Calculated properties

TiCoCuAl [F-43m], W substituting for Ti, 1 in 8 by r2SCAN+SOC → DOS within ~0.4 eV of EF 0.685 states/eV per atom
TiMo₃S₇Se [Pm, no. 6] by GFN1-xTB (tight binding) (remark: doubtful: it relaxed to a cell whose proportions differ from the given one's by over 8%) → DOS within ~0.4 eV of EF 0.459 states/eV per atom
Ti₂Ni₃ [Cmcm, no. 63], Pt-on-Ni substitution (Pt_Ni) (next to 7 Ni and 5 Ti), Pt doping level: 16.7% by DFT-PBEsol → DOS within ~0.4 eV of EF 0.812 states/eV per atom
VFe₆Ir [P4/mmm, no. 123], neutral Fe-on-vanadium antisite (Fe_V), 32-atom simulation cell by DFT-PBEsol (remark: doubtful) → DOS within ~0.4 eV of EF 0.851 states/eV per atom, spin polarization near the Fermi level -6.33 %, M_tot per cell 56.3 Bohr magnetons, highest spin magnetic moment among all atomic sites 2.582 Bohr magnetons